With r²SCAN ΔSCF, we obtain for an In atom (with a share of the trapped electrons; neighbours O at 2.16, 2.18 and 2.32 Å; H at 2.12 Å; nearest metal Zn at 2.63 Å; 1.94 Å from the defect) at an O vacancy holding one H (charge -1; as H on metal; the missing O was bonded to 2 In and 1 Zn; nearest metals In at 1.9 Å, Zn at 2.2 Å, In at 2.2 Å, Ga at 3.3 Å and Ga at 3.6 Å) in amorphous InGaZnO4 (remark: not checked against measurements; a learned potential made the glass; it may ionize in a larger cell; metals trap two of the electrons, and in HSE06 such forms are almost never as stable as charge +1; includes a lasting rearrangement of the glass; without the cell's charged background, about 0.2 eV higher per unit of positive charge) a core-electron binding energy shift ΔCEBE of In 3d from the In mean in the defect-free film of -0.45 eV.

Calculations on an In atom (neighbours O at 2.12, 2.15, 2.17 and 2.26 Å; H at 1.85 Å; nearest metal Zn at 3.14 Å; 1.85 Å from the defect) at an O vacancy holding two H (charge 0; as two H on metals; the missing O was bonded to 1 In, 1 Ga and 1 Zn; nearest metals Zn at 1.9 Å, Ga at 1.9 Å, In at 2.3 Å, Zn at 3.4 Å and Zn at 3.5 Å) in amorphous In-Ga-Zn oxide (In:Ga:Zn = 5:1:6) with HSE06 ΔSCF on r²SCAN geometries (remark: not checked against measurements; a learned potential made the glass) yield a core-electron binding energy shift ΔCEBE of In 3d from the In mean in the defect-free film of 0.13 eV.

With r²SCAN ΔSCF, we obtain for an In atom (neighbours O at 2.11, 2.15, 2.17, 2.23 and 2.25 Å; H at 1.93 Å; nearest metal In at 3.09 Å; 1.93 Å from the defect) at an O vacancy holding one H (charge +1; as H on metal; the missing O was bonded to 2 In and 2 Ga; nearest metals Ga at 2.1 Å, In at 2.2 Å, In at 2.2 Å, Ga at 2.4 Å and In at 3.5 Å) in In-Ga-Zn oxide (amorphous, 3:2:1 metal atomic ratio) (remark: not checked against measurements; a learned potential made the glass; without the cell's charged background, about 0.2 eV higher per unit of positive charge) a core-electron binding energy shift ΔCEBE of In 3d from the In mean in the defect-free film of 0.00 eV.

Calculations on an In atom (with a share of the trapped electrons; neighbours O at 2.11, 2.11, 2.17 and 2.22 Å; nearest metal In at 3.11 Å; 1.99 Å from the defect) at an O vacancy (charge 0; the missing O was bonded to 4 In; nearest metals In at 2.0 Å, In at 2.0 Å, In at 2.4 Å, In at 2.7 Å and In at 4.0 Å) in amorphous In2O3 (a-In2O3) with r²SCAN ΔSCF (remark: not checked against measurements; a learned potential made the glass; it may ionize in a larger cell) yield a core-electron binding energy shift ΔCEBE of In 3d from the In mean in the defect-free film of -0.40 eV.

With r²SCAN ΔSCF, we obtain for an In atom (neighbours O at 2.01, 2.11, 2.14, 2.16, 2.29 and 2.45 Å; nearest metal Ga at 3.10 Å; 2.45 Å from the defect) at an O vacancy (charge +2; the missing O was bonded to 1 In and 2 Ga; nearest metals Ga at 1.9 Å, In at 2.5 Å, Ga at 2.7 Å, In at 3.4 Å and Ga at 3.5 Å) in amorphous indium gallium oxide with an atomic In:Ga ratio of 1:1 (remark: not checked against measurements; a learned potential made the glass; includes a lasting rearrangement of the glass; without the cell's charged background, about 0.2 eV higher per unit of positive charge) a core-electron binding energy shift ΔCEBE of In 3d from the In mean in the defect-free film of 0.15 eV.

Calculations on an In atom (neighbours O at 2.04, 2.07, 2.13 and 2.53 Å; H at 1.84 Å; nearest metal In at 3.22 Å; 1.84 Å from the defect) at an O vacancy holding one H (charge +1; as H on metal; the missing O was bonded to 3 In and 1 Zn; nearest metals In at 2.1 Å, In at 2.2 Å, Zn at 2.4 Å, In at 2.8 Å and In at 3.4 Å) in In-Ga-Zn oxide (amorphous, 10:1:1 metal atomic ratio) with HSE06 ΔSCF on r²SCAN geometries (remark: not checked against measurements; a learned potential made the glass; without the cell's charged background, about 0.2 eV higher per unit of positive charge) yield a core-electron binding energy shift ΔCEBE of In 3d from the In mean in the defect-free film of 0.14 eV.

Calculations on an In atom (with a share of the trapped electrons; neighbours O at 2.08, 2.13, 2.23 and 2.52 Å; nearest metal Ga at 2.69 Å; 1.69 Å from the defect) at an O vacancy (charge 0; the missing O was bonded to 1 In, 1 Ga and 1 Zn; nearest metals Ga at 1.5 Å, In at 1.7 Å, Zn at 2.3 Å, In at 3.2 Å and Zn at 3.4 Å) in amorphous In-Ga-Zn oxide (In:Ga:Zn = 4:2:3) with LAK ΔSCF on r²SCAN geometries (remark: not checked against measurements; a learned potential made the glass) yield a core-electron binding energy shift ΔCEBE of In 3d from the In mean in the defect-free film of -0.04 eV.

With HSE06 ΔSCF on r²SCAN geometries, we obtain for an In atom (neighbours O at 2.17, 2.20, 2.23, 2.27, 2.30 and 2.39 Å; H at 1.97 Å; nearest metal In at 3.28 Å; 1.97 Å from the defect) at an O vacancy holding two H (charge 0; as two H on metals; the missing O was bonded to 3 In; nearest metals In at 1.9 Å, In at 2.1 Å, In at 2.1 Å, In at 3.7 Å and In at 3.7 Å) in amorphous indium gallium oxide with an atomic In:Ga ratio of 3:1 (remark: not checked against measurements; a learned potential made the glass) a core-electron binding energy shift ΔCEBE of In 3d from the In mean in the defect-free film of 0.16 eV.

With HSE06 ΔSCF on r²SCAN geometries, we obtain for an In atom (neighbours O at 2.13, 2.16, 2.27 and 2.28 Å; H at 1.79 Å; nearest metal Zn at 3.11 Å; 1.79 Å from the defect) at an O vacancy holding one H (charge +1; as H on metal; the missing O was bonded to 2 In and 1 Zn; nearest metals In at 2.0 Å, Zn at 2.1 Å, In at 2.2 Å, In at 3.1 Å and Zn at 3.7 Å) in amorphous In-Zn oxide (In:Zn = 1:1) (remark: not checked against measurements; a learned potential made the glass; without the cell's charged background, about 0.2 eV higher per unit of positive charge) a core-electron binding energy shift ΔCEBE of In 3d from the In mean in the defect-free film of 0.65 eV.

Calculations on an In atom (with a share of the trapped electrons; neighbours O at 2.21, 2.21 and 2.26 Å; nearest metal In at 3.15 Å; 3.88 Å from the defect) at interstitial H (charge -1; as a hydroxyl; nearest metals In at 2.6 Å, In at 2.6 Å, In at 2.8 Å, Zn at 3.1 Å and In at 3.2 Å) in amorphous In-Ga-Zn oxide (In:Ga:Zn = 2:2:1) with HSE06 ΔSCF on r²SCAN geometries (remark: not checked against measurements; a learned potential made the glass; metals trap two of the electrons, and in HSE06 such forms are almost never as stable as charge +1; includes a lasting rearrangement of the glass; without the cell's charged background, about 0.2 eV higher per unit of positive charge) yield a core-electron binding energy shift ΔCEBE of In 3d from the In mean in the defect-free film of -0.25 eV.

With r²SCAN ΔSCF, we obtain for an In atom (neighbours O at 2.03, 2.08, 2.20 and 2.36 Å; H at 1.86 Å; nearest metal In at 3.09 Å; 1.86 Å from the defect) at an O vacancy holding two H (charge +2; as one H on metal and a hydroxyl; the missing O was bonded to 2 In and 2 Zn; nearest metals In at 2.0 Å, Zn at 2.2 Å, In at 2.4 Å, Zn at 2.7 Å and Zn at 3.1 Å) in In-Ga-Zn oxide (amorphous, 3:1:1 metal atomic ratio) (remark: not checked against measurements; a learned potential made the glass; without the cell's charged background, about 0.2 eV higher per unit of positive charge) a core-electron binding energy shift ΔCEBE of In 3d from the In mean in the defect-free film of 0.51 eV.

Calculations on an In atom (neighbours O at 2.07, 2.08 and 2.12 Å; H at 1.76 Å; nearest metal Ga at 3.28 Å; 1.76 Å from the defect) at an O vacancy holding two H (charge +2; as one H on metal and a hydroxyl; the missing O was bonded to 2 In and 1 Ga; nearest metals In at 2.1 Å, In at 2.4 Å, Ga at 2.4 Å, Ga at 3.2 Å and Zn at 3.5 Å) in In-Ga-Zn oxide (amorphous, 3:1:2 metal atomic ratio) with LAK ΔSCF on r²SCAN geometries (remark: not checked against measurements; a learned potential made the glass; without the cell's charged background, about 0.2 eV higher per unit of positive charge) yield a core-electron binding energy shift ΔCEBE of In 3d from the In mean in the defect-free film of 0.43 eV.

With LAK ΔSCF on r²SCAN geometries, we obtain for the nearest metal to an H on metal at an O vacancy holding one H (charge -1; with two electrons trapped on metals) in In-Ga-Zn oxide (amorphous, 4:1:1 metal atomic ratio) (remark: not checked against measurements; a learned potential made the glass; without the cell's charged background, about 0.2 eV higher per unit of positive charge; most sites may ionize in a larger cell; some sites include a lasting rearrangement of the glass; most sites are probably less stable than at charge +1) an avg. ΔBE(In 3d) (4 In sites, vs. mean In BE of the defect-free film) of 0.03 eV, an In 3d binding energy minus its mean value in the defect-free film (minimum over 4 In sites) of -0.25 eV and an Eb(In 3d, highest of 4 In sites) − Eb(In 3d, defect-free film mean) of 0.22 eV.

With r²SCAN ΔSCF on HSE06 geometries, we obtain for an In atom (bonded to 5 O at 2.12 to 2.19 Å and 1 F at 2.36 Å; bonded to the added F; 1.8 Å into the amorphous InGaZnO4 from the interface) at an O vacancy with added 2 F (charge 0; 1.5 Å into the amorphous InGaZnO4 from the interface) in a stack of amorphous SiO2 on amorphous InGaZnO4 (model 2) (remark: atoms' shifts narrowly missed their lab check; one small model of the interface; includes a wider rearrangement of the stack) an In 3d chemical shift from the average binding energy in the bulk-like region of the amorphous InGaZnO4 in the absence of the defect of 0.73 eV.

With LAK ΔSCF on r²SCAN geometries, we obtain for an In atom (neighbours O at 2.12, 2.15, 2.16 and 2.26 Å; H at 1.77 Å; nearest metal Ga at 2.99 Å; 1.77 Å from the defect) at interstitial H (charge -1; as H on metal; nearest metals In at 1.8 Å, Ga at 1.9 Å, Ga at 3.2 Å, In at 3.3 Å and Ga at 3.7 Å) in amorphous In-Ga oxide (In:Ga = 1:2) (remark: not checked against measurements; a learned potential made the glass; usually not the lowest form at this charge; without the cell's charged background, about 0.2 eV higher per unit of positive charge) a core-electron binding energy shift ΔCEBE of In 3d from the In mean in the defect-free film of -0.40 eV.

Calculations on an In atom (bonded to 6 O at 2.13 to 2.31 Å; 6.2 Å into the amorphous InGaZn4O7 from the interface) in a stack of amorphous Al2O3/amorphous InGaZn4O7 heterostructure with r²SCAN ΔSCF on HSE06 geometries (remark: atoms' shifts narrowly missed their lab check; one small model of the interface) yield an In 3d binding energy shift relative to the average inside the amorphous InGaZn4O7 of -0.26 eV.

Calculations on a nearest-neighbor H_i–Vac_In pair in zincblende indium phosphide in F-43m, #216 (charge -2, atom: In with 4 P at 2.52 to 2.60 Å, 4.1 Å from the defect) with r²SCAN ΔSCF (remark: such values missed their lab check, which had only other elements; one k-point can split like atoms by about 0.3 eV) yield an EB(In 3d) − EB(In 3d, perfect crystal) of -0.64 eV, an In 3d BE shift due to initial-state effects, relative to the perfect lattice of -0.63 eV and a final-state term of the In 3d CLS (referenced to the defect-free bulk) of -0.01 eV.

With r²SCAN ΔSCF, we obtain for an In atom (neighbours O at 2.10, 2.12, 2.13, 2.13 and 2.17 Å; nearest metal Zn at 2.94 Å; 2.32 Å from the defect) at an O vacancy (charge +2; the missing O was bonded to 2 In, 1 Ga and 1 Zn; nearest metals In at 2.3 Å, In at 2.3 Å, Zn at 2.5 Å, Ga at 2.9 Å and In at 3.3 Å) in amorphous In-Ga-Zn oxide (In:Ga:Zn = 5:1:3) (remark: not checked against measurements; a learned potential made the glass; the structure isn't a minimum in HSE06; includes a lasting rearrangement of the glass; without the cell's charged background, about 0.2 eV higher per unit of positive charge) a core-electron binding energy shift ΔCEBE of In 3d from the In mean in the defect-free film of 0.30 eV.

With r²SCAN ΔSCF, we obtain for an In atom (with a share of the trapped electrons; neighbours O at 2.14, 2.16, 2.20 and 2.34 Å; nearest metal In at 3.08 Å; 3.84 Å from the defect) at interstitial H (charge -1; as a hydroxyl; nearest metals In at 2.7 Å, In at 2.8 Å, In at 2.8 Å, In at 2.8 Å and In at 2.9 Å) in amorphous In-Zn oxide (In:Zn = 5:1) (remark: not checked against measurements; a learned potential made the glass; metals trap two of the electrons, and in HSE06 such forms are almost never as stable as charge +1; includes a lasting rearrangement of the glass; without the cell's charged background, about 0.2 eV higher per unit of positive charge) a core-electron binding energy shift ΔCEBE of In 3d from the In mean in the defect-free film of -0.17 eV.